1. RbCoZrSe3 in P21/m: r2SCAN+rVV10 volume 25.8 Å³/atom
2. C15 TaBe2: DFT-r2SCAN mean Bader charge (Ta) 0.04 e, mean Bader charge (Be) -0.02 e
3. ZnTeO3 in Pbca: DFT-r2SCAN distance to the next valence band 0.00 eV
4. MoCo2Ge3 in Pmc21: DFT-r2SCAN nearest neighbours (Co–Ge) 2.33 Å, nearest neighbours (Mo–Ge) 2.53 Å
5. Na2Ca3Cl8 in C2/m: r2SCAN+rVV10 calculated least direct gap 6.14 eV
6. Ti4MnFe3 in P4/mmm: DFT-r2SCAN field gradient Vzz (Mn) 1.85 ×10²¹ V/m², field gradient's asymmetry (Mn) 0.00, quadrupole coupling size (Mn) 14.7 MHz, highest NQR line (Mn) 4.42 MHz
7. RbMgAsO4·6H2O in Pmn21: r2SCAN+rVV10 energy above hull 0.0 meV/atom, cohesive energy 3.89 eV/atom, density 2.46 g/cm³
8. Cs4UBr7 in C2/m: r2SCAN+U magnetisation 0.063 T
9. Tl3ZnCl5 in I4/mcm: r2SCAN+rVV10 energy above hull 0.0 meV/atom, cohesive energy 3.02 eV/atom, density 5.81 g/cm³, formation energy with spin-orbit coupling -1.256 eV/atom
10. Zr8C4N3 in C2/m: DFT-r2SCAN shear modulus 153 GPa, Young's modulus 373 GPa, Poisson ratio 0.22, density 6.73 g/cm³, hydrostatic bulk modulus 221 GPa, universal anisotropy index 0.00
11. FeRu5Ga6 in Immm: DFT-r2SCAN field gradient Vzz (Fe) 2.27 ×10²¹ V/m², field gradient's asymmetry (Fe) 0.73
12. Gd2B3C2 in Cmmm: DFT-r2SCAN elastic constant (C44) 18.4 GPa, elastic constant (C55) 137 GPa, elastic constant (C66) 13.0 GPa
13. NaSrMnBr5 in C2/c: r2SCAN+U+rVV10 electrons per atom (filled shells, Mn 3d) 5.2, band centre from the valence band top (filled shells, Mn 3d) -2.83 eV, electrons per atom (filled shells, Br 4p) 5.7, band centre from the valence band top (filled shells, Br 4p) -1.38 eV
14. CaInGaSn in Pmmm: DFT-r2SCAN electrons per atom (filled shells, In 5s) 1.3, band centre from the Fermi level (filled shells, In 5s) -5.11 eV, electrons per atom (filled shells, In 5p) 2.0, band centre from the Fermi level (filled shells, In 5p) -3.24 eV, electrons per atom (filled shells, Ga 4s) 1.5, band centre from the Fermi level (filled shells, Ga 4s) -5.30 eV
15. La12Co6Pd in Im-3: DFT-r2SCAN log moment slope with log volume 2.78, hydrostatic bulk modulus 37.5 GPa
16. Li2ZnAt4 in I-42m: DFT-HSE06 calculated least direct gap 3.28 eV, calculated band gap with spin-orbit coupling 2.30 eV, calculated least direct gap with spin-orbit coupling 2.30 eV
17. MgZr2N in R3m: DFT-r2SCAN plasma frequency 3.65 eV, rms Fermi velocity 4.09 ×10⁵ m/s, resistivity times mean free path 16.0 ×10⁻¹⁶ Ω m², lowest plasma frequency 3.10 eV, highest plasma frequency 3.89 eV, resistivity times mean free path along best axis 14.4 ×10⁻¹⁶ Ω m²
18. Tl3ErSc2Te6 in C2/m: DFT-HSE06 (remark: 4f levels left out) calculated least direct gap 1.16 eV
19. Rb8CrZr6Br20 in Fm-3m: r2SCAN+rVV10 energy above hull 0.0 meV/atom, cohesive energy 3.86 eV/atom, density 4.16 g/cm³
20. EuAl4 in I4/mmm: DFT-r2SCAN mean interband ε2 from 800 to 2500 nm 31
21. ordered Sn0.5Ge0.5Se in P21/m: r2SCAN+rVV10 nearest neighbours (Ge–Se) 2.70 Å, nearest neighbours (Sn–Se) 2.85 Å
22. SrCuAgSn2 in I-4m2: DFT-r2SCAN plasma frequency 5.53 eV, rms Fermi velocity 9.49 ×10⁵ m/s, resistivity times mean free path 15.5 ×10⁻¹⁶ Ω m², lowest plasma frequency 5.02 eV, highest plasma frequency 6.44 eV, resistivity times mean free path along best axis 12.3 ×10⁻¹⁶ Ω m²
23. Rb2PtPo2 in Immm: r2SCAN+rVV10 volume 36.6 Å³/atom
24. CsK2PtO2 in Pnnm: r2SCAN+rVV10 energy of formation -1.13 eV/atom